orthorhombic Li₂SiSeS₄ [Pnma] | r²SCAN | magnetization M: 0.0 Bohr magnetons per atom
tetragonal Ac₂PtHg₄In₄ [P4/mmm] | r²SCAN | magnetization M: 0.0 Bohr magnetons per atom
monoclinic SrTa₂N₄ [P2/c] | r2SCAN+rVV10 | magnetization M: 0.0 Bohr magnetons per atom
monoclinic BaPtI₆ [C2/c] | r2SCAN+rVV10 | magnetization M: 0.0 Bohr magnetons per atom
tetragonal LiZrPt₂ [P4/mmm] | r²SCAN | magnetization M: 0.0 Bohr magnetons per atom
triclinic LiBr₃·2H₂O [P1] | r2SCAN+rVV10 | magnetization M: 0.0 Bohr magnetons per atom
monoclinic KNaSb₂S₄ [P2₁] | r2SCAN+rVV10 | magnetization M: 0.0 Bohr magnetons per atom
monoclinic AgTiOF₃ [Pc] | optB86b-vdW | magnetization M: 0.0 Bohr magnetons per atom
Sr6Si2NH [R3] | r²SCAN (remark: the magnetic order is undecided) | magnetization M: 0.0 Bohr magnetons per atom
LiBF4 [I41/a] | r²SCAN | magnetization M: 0.0 Bohr magnetons per atom
trigonal Cs₂PtAu [P-3m1] | r2SCAN+rVV10 | magnetization M: 0.0 Bohr magnetons per atom
monoclinic Cs₃H(SH)₂ [C2/m] | r²SCAN | magnetization M: 0.0 Bohr magnetons per atom
orthorhombic TlNp₂S₆ [Immm] | r²SCAN | magnetization M: 0.0 Bohr magnetons per atom
monoclinic PtP₂S₇ [C2] | rev-vdW-DF2 | magnetization M: 0.0 Bohr magnetons per atom
cinnabar (mercury sulfide) | r²SCAN | magnetization M: 0.0 Bohr magnetons per atom
hexagonal Th₃OsIr₂Sn₃ [P-62m] | GGA-PBEsol | magnetization M: 0.0 Bohr magnetons per atom